With PBEsol, we obtain for cubic Sr4Ag (Pm-3m) a lowest optical phonon at the zone centre (negative if imaginary) of 41.27 cm⁻¹, an electron-phonon coupling constant λ of 0.116 and an electrons' mean free path at 300 K of 19.74 nm.
Calculations on trigonal RbMoTeO6 (P312) (-0.5% uniaxial strain along [0001]) with HSE06 yield a calculated band gap of 0.0 eV.